Computed values

When MgBeGeSiAs4 [I-4] is calculated with r2SCAN meta-GGA, the volume is 21.7 Å³/atom.
We ran OFR2 on γ′-Ni3Al [Pm-3m] and found that its volume is 10.9 Å³/atom.
When Al2Co2Ru [C2/m, no. 12] is calculated with GGA-PBEsol, the volume is 12.5 Å³/atom.
When AuRbS2 [Pmmm, no. 47] is calculated with DFT-LDA, the volume is 25.8 Å³/atom.
We ran HSE06 hybrid DFT on BrClI2K2Mg [Immm, no. 71] and found that its volume is 34.4 Å³/atom.
We ran HSE12s on BiCsRb2 [Fm-3m, no. 225] and found that its volume is 47.3 Å³/atom.
When NbRhIr2 [P4/mmm] is calculated with GGA-PBEsol, the volume is 14.5 Å³/atom.
We ran GGA-PBEsol on GeC [P42/mnm] and found that its volume is 12.6 Å³/atom.